First-principles data

Q: What does r2SCAN meta-GGA give for RaSSrTe (space group R3m) (under uniaxial strain of +2% in the [0001] direction)?
A: The energy relative to the unstrained cell is 2.072 meV/atom and the uniaxial stress, positive in tension is 0.924 GPa.

Task: estimate the r2SCAN meta-GGA result for CdS$_{7}$Zn$_{6}$ (space group R3m) (+1.8% [11$\bar{2}$0]/[0001] shear strain).
Answer: energy relative to the unstrained cell 0.544 meV/atom and shear stress 0.477 GPa